First-principles data

SeI3 [C2/m] by HSE → computed band gap 1.73 eV
GaLa4Te2Se [P2/m] by r²SCAN+rVV10 → computed band gap 0.00 eV